1. ZrPtNi4 (space group F-43m), neutral Ni-on-Pt antisite, 24-atom cell: r2SCAN meta-GGA average DOS within approximately ±0.4 eV of the Fermi level 1.075 states/eV per atom
2. Ti3Au5 (space group P4/mmm), Nb_Ti (next to 10 Au), 16.7% Nb-doped: r²SCAN+SOC average DOS within approximately ±0.4 eV of the Fermi level 0.628 states/eV per atom, total magnetic moment per cell 4.687 μB, largest local spin magnetic moment μ_spin 0.677 μB, maximum on-site orbital magnetic moment (absolute value) 0.050 μB
3. HfNiGa (space group P-62m), Zn_Ga, 1 of 9 replaced: r2SCAN meta-GGA average DOS within approximately ±0.4 eV of the Fermi level 0.387 states/eV per atom
4. Hf3VFe8 (space group R3m), neutral vanadium on the hafnium site (next to 12 Fe, 1 Hf and 3 V), calculated in a cell of 36 atoms: DFT (PBEsol) (remark: doubtful) average DOS within approximately ±0.4 eV of the Fermi level 1.110 states/eV per atom, near-E_F spin polarization -13.65 %, total magnetic moment per cell 30.76 μB, largest local spin magnetic moment μ_spin 1.774 μB